Computed values

Within LDA, MnPd2Pt (P4/mmm, tetragonal) is found to have a cell volume per atom of 13.9 Å3/atom.
Au2NiAg3In2 (C222, orthorhombic) was studied in SevenNet-0 (machine-learned potential), where its cell volume per atom equals 18.0 Å3/atom.
Within optPBE-vdW, ordered Zn0.25Hg0.75Te (R3m, rhombohedral) is found to have a cell volume per atom of 35.5 Å3/atom.
Ba3Sc2Cu2O5S2 (I4/mmm, tetragonal) was studied in r²SCAN, where its cell volume per atom equals 16.7 Å3/atom.